crystal & symmetry & system & method & remark & result \\
\hline
orthorhombic ordered Cu2Zn0.5Cd0.5AlTe4 & Amm2 & - & r²SCAN-L & - & DOS near EF (about ±0.4 eV) 0.493 states/eV per atom \\
hexagonal Ti5Ge3 & P63/mcm & Lu incorporated on the Ti sublattice (15-fold site), sublattice concentration 1/20 & SOGGA & - & DOS near EF (about ±0.4 eV) 0.746 states/eV per atom \\
monoclinic ScNiAl4 & P21/m & Hg incorporated on the Al sublattice (4-fold site), sublattice concentration 1/16 & GGA-PBEsol & - & DOS near EF (about ±0.4 eV) 0.344 states/eV per atom \\
cubic K2HfTaO6 & Fm-3m & La incorporated on the K sublattice, sublattice concentration 1/8 & SG4 & - & DOS near EF (about ±0.4 eV) 0.358 states/eV per atom \\
orthorhombic La2Ni2Au & Cmmm & - & HISS & - & DOS near EF (about ±0.4 eV) 0.508 states/eV per atom; isotropic shear modulus μ (Hill approximation) 22.92 GPa; Hill-averaged Young's modulus 62.63 GPa; Hill-averaged Poisson ratio 0.366 \\
tetragonal MnGaGe & P4/nmm & Zr incorporated on the Mn sublattice, sublattice concentration 1/8 & GGA-PBEsol & - & DOS near EF (about ±0.4 eV) 0.500 states/eV per atom; spin polarization P close to the Fermi level -2.41 %; cell spin magnetic moment 14.74 μ_B; largest local spin magnetic moment μ_spin 2.296 μ_B \\
tetragonal RhIrAl4 & P4/mmm & Mn incorporated on the Rh sublattice, sublattice concentration 1/4 & vdW-DF2 & - & DOS near EF (about ±0.4 eV) 0.349 states/eV per atom; spin polarization P close to the Fermi level -3.01 %; cell spin magnetic moment 1.444 μ_B; largest local spin magnetic moment μ_spin 1.625 μ_B \\
cubic CrRh3 & Pm-3m & Pt incorporated on the Rh sublattice, with 8.33% platinum & GGA-PBEsol & - & DOS near EF (about ±0.4 eV) 0.970 states/eV per atom; spin polarization P close to the Fermi level 36.47 %; cell spin magnetic moment 5.143 μ_B; largest local spin magnetic moment μ_spin 1.791 μ_B \\
orthorhombic Ca2AgGa3Al4 & C222 & Ge incorporated on the Ga sublattice (4-fold site), sublattice concentration 1/9 & HSE03 & - & DOS near EF (about ±0.4 eV) 0.234 states/eV per atom \\
monoclinic Ir2Co2PtAl5 & C2/m & neutral antisite Pt on the Ir sublattice, supercell of 30 atoms & r²SCAN+SOC & - & DOS near EF (about ±0.4 eV) 0.353 states/eV per atom \\
hexagonal PtNi6Ge & P-6m2 & - & GGA-PBEsol & - & DOS near EF (about ±0.4 eV) 1.445 states/eV per atom; spin polarization P close to the Fermi level -21.01 %; largest local spin magnetic moment μ_spin 0.303 μ_B \\
tetragonal In2GeSTe2 & I4mm & - & HSE12s & - & DOS near EF (about ±0.4 eV) 0.368 states/eV per atom \\
trigonal TiTa2Nb5C4 & P3m1 & W incorporated on the Ti sublattice, sublattice concentration 1/4 & HISS & - & DOS near EF (about ±0.4 eV) 0.210 states/eV per atom \\
MgCr5S8 & I-4m2 & neutral Mg interstitial, 28-atom cell & GGA-PBEsol & - & DOS near EF (about ±0.4 eV) 0.268 states/eV per atom; spin polarization P close to the Fermi level 37.27 %; cell spin magnetic moment 33.53 μ_B; largest local spin magnetic moment μ_spin 3.395 μ_B \\
orthorhombic RuNiAl12 & Amm2 & neutral missing Al atom (next to 10 Al and 1 Ru), supercell of 42 atoms & HSE06 & - & DOS near EF (about ±0.4 eV) 0.305 states/eV per atom \\
TaMoCo5Pt & Amm2 & Nb substituting for Ta, 1 in 4 & BEEF-vdW & - & DOS near EF (about ±0.4 eV) 0.877 states/eV per atom; spin polarization P close to the Fermi level -12.37 %; cell spin magnetic moment 8.425 μ_B; largest local spin magnetic moment μ_spin 0.621 μ_B \\
tetragonal Pd9CuBi2 & P4/mmm & neutral missing Bi atom, supercell of 24 atoms & N12 & - & DOS near EF (about ±0.4 eV) 0.867 states/eV per atom \\
trigonal Zr2O & P-31m & neutral missing O atom (site 1 of 2), supercell of 27 atoms & HSE06 & doubtful: the average over energy may be far from the value at the Fermi level itself, and can even change the other way & DOS near EF (about ±0.4 eV) 0.333 states/eV per atom \\
hexagonal Hf3C2Si & P63/mmc & neutral missing Hf atom (6-fold site), supercell of 36 atoms & HSE06 & - & DOS near EF (about ±0.4 eV) 0.210 states/eV per atom \\
cubic SrCu7O12 & Im-3 & - & HISS & - & DOS near EF (about ±0.4 eV) 0.186 states/eV per atom \\
orthorhombic WIr2Rh & Amm2 & neutral missing W atom (site 2 of 2), supercell of 32 atoms & r²SCAN+SOC & - & DOS near EF (about ±0.4 eV) 0.573 states/eV per atom \\
L12 TaCo3 & - & Sb incorporated on the Co sublattice, sublattice concentration 1/24 & r²SCAN & - & DOS near EF (about ±0.4 eV) 0.715 states/eV per atom \\
tetragonal CaNb2Ir2 & I4/mmm & Pd incorporated on the Ir sublattice, sublattice concentration 1/10 & HISS & - & DOS near EF (about ±0.4 eV) 0.403 states/eV per atom \\
monoclinic Ni6AlTe2 & Cm & neutral native Te interstitial, supercell of 36 atoms & r²SCAN+rVV10 & - & DOS near EF (about ±0.4 eV) 0.647 states/eV per atom \\
CaRh2GeP & I4mm & - & GGA-PBEsol & - & DOS near EF (about ±0.4 eV) 0.485 states/eV per atom \\
orthorhombic MgLa2Ir3Ge4 & C222 & Ga incorporated on the Ge sublattice (site 1 of 3), sublattice concentration 1/12 & r²SCAN+SOC & - & DOS near EF (about ±0.4 eV) 0.547 states/eV per atom \\
tetragonal Ag9Al2Sn & P4/mmm & neutral missing Ag atom (site 3 of 4), supercell of 24 atoms & r²SCAN+SOC & - & DOS near EF (about ±0.4 eV) 0.312 states/eV per atom \\
tetragonal Ir3Fe4 & I4/mmm & - & r²SCAN & - & DOS near EF (about ±0.4 eV) 0.710 states/eV per atom; spin polarization P close to the Fermi level -3.32 %; largest local spin magnetic moment μ_spin 3.133 μ_B \\
trigonal Ag5Pb2O6 & P-31m & N incorporated on the O sublattice, sublattice concentration 1/12 & revTPSS & - & DOS near EF (about ±0.4 eV) 0.089 states/eV per atom \\
FeAl2 & Fd-3m & - & LDA & - & DOS near EF (about ±0.4 eV) 0.646 states/eV per atom \\
Cu7Al6 & R-3m & Pd substituting for Cu (12-fold site), 1 in 28 & r²SCAN & doubtful & DOS near EF (about ±0.4 eV) 0.287 states/eV per atom \\
cubic ZrRhNiIn & F-43m & - & HSE06 & - & DOS near EF (about ±0.4 eV) 0.597 states/eV per atom \\